DFT results

A Ta interstitial (Ta_i) in Al7BN8 (space group Cm) (ordered phase of the alloy) was studied in r²SCAN, where its Ta–N nearest-neighbour bond length for charge +5 equals 1.86 Å, its Ta–B nearest-neighbour bond length for charge 0 equals 1.94 Å, its Ta–B nearest-neighbour bond length for charge -1 equals 1.91 Å and its Ta–B nearest-neighbour bond length for charge -2 equals 1.95 Å.